First-principles data

PBE gives a sheet of MoS2 a lattice constant a of 3.183 Å, a mean distance to the nearest neighbour of 2.413 Å, a height between the outermost atoms of 3.127 Å and a mean distance from Mo to its 6 nearest neighbours of 2.413 Å. PBE predicts that a neutral N-on-C antisite in Ti3CN2 [P-3m1] (24-atom cell) has a density of states within about 0.4 eV of the Fermi level of 0.398 states/eV per atom.